First-principles data

| formula | space group | functional | remark | result |
|---|---|---|---|---|
| Ag6ClF3Mo2O7 | P3m1, no. 156 | r2SCAN | - | shear elastic modulus 8.7 GPa; Young's modulus 25.1 GPa; Poisson ratio (ν) 0.44; density ρ 6.11 g cm⁻³; bulk modulus 69.7 GPa; A^U 1.6 |
| Ag2GeTe3 | Cmc21, no. 36 | r2SCAN+rVV10 shifted to the HSE06 gap | - | calculated absorption onset relative to the band gap 0.04 eV; direct-transition absorption onset at α = 10 × 10⁴ cm⁻¹ 1.32 eV; linear absorption coefficient (direct transitions, 589 nm) 25 per μm; η_max of an ideal 0.5 μm thick solar cell (direct transitions only) 22.5 % |
| SrPtAu | Imma | r2SCAN | - | mean Bader basin volume V_Bader of Sr 17.6 Å3; mean Bader basin volume V_Bader of Pt 23.3 Å3; mean Bader basin volume V_Bader of Au 22.5 Å3 |
| NpH3F9 | Cc | r2SCAN+rVV10 | - | magnitude of the spin contribution to the neptunium magnetic moment in the presence of SOC 0.90 Bohr magnetons; spin contribution to the total magnetic moment with SOC 0.94 μB per formula unit |
| O6PuRa2Sr | P21/c, no. 14 | r2SCAN | - | VB1–VB2 splitting in the spin channel of the VBM 0.00 eV |
| MgNY3 | Pmmm, no. 47 | r2SCAN | - | optical reflectivity R at 450 nm 46 %; optical reflectivity R at 550 nm 55 %; optical reflectivity R at 633 nm 53 %; optical reflectivity R at 650 nm 52 % |
| O8PaV2Y | I-4m2, no. 119 | r2SCAN | - | hole effective mass in the ab plane 2.2 m_0 |
| Co4Ge2Si2Zr3 | Immm, no. 71 | r2SCAN | metallic, and in good metals electrons carry most of the heat | B/G 1.48; longitudinal wave velocity 6.45 km/s; sound velocity v_T (shear mode) 3.85 km/s; mean sound speed 4.26 km/s; θ_Debye 520 K; κ_L,min 1.3 W m-1 K-1 |
| CuMgSc2 | P4/mmm, no. 123 | r2SCAN | metallic, and in good metals electrons carry most of the heat | electronic thermal conductivity at 300 K from the Wiedemann–Franz law (PBEsol) 18 W m-1 K-1; B/G 1.78; longitudinal wave velocity 5.54 km/s; sound velocity v_T (shear mode) 3.14 km/s; mean sound speed 3.49 km/s; θ_Debye 381 K; κ_L,min 0.88 W m-1 K-1 |
| Hf2Sc2Zr5 | C2/m, no. 12 | r2SCAN | - | g(E_F) 1.37 per eV per atom |
| HfO3Sn | R-3, no. 148 | r2SCAN+rVV10 | - | single-crystal elastic constant C11 172 GPa; single-crystal elastic constant C12 55.4 GPa; single-crystal elastic constant C13 12.8 GPa; single-crystal elastic constant C33 24.8 GPa; single-crystal elastic constant C44 9.9 GPa; single-crystal elastic constant C14 1.1 GPa |
| AsIrS | Pmn21, no. 31 | r2SCAN with spin–orbit coupling | - | valence-band spin splitting 110 meV; conduction-band spin splitting 0.00 meV |
| Ga5Ni2Ti | I4/mmm, no. 139 | r2SCAN | - | mean Bader charge on titanium atoms 1.18 e; mean Bader charge on nickel atoms -0.36 e; mean Bader charge on gallium atoms -0.09 e |
| C2GeSbZr4 | P-6m2, no. 187 | r2SCAN | - | enthalpy of formation -0.89 eV per atom |
| Ni12Ge3Sb | P4/mmm | r2SCAN | - | number of 5s electrons per antimony atom in filled states 1.6; occupied Sb 5s band center relative to the Fermi level -11.18 eV; number of 5p electrons per antimony atom in filled states 3.5; occupied Sb 5p band center relative to the Fermi level -5.72 eV |
| Co3GeSe5 | P2/m, no. 10 | HSE06 | - | calculated band gap 0.00 eV |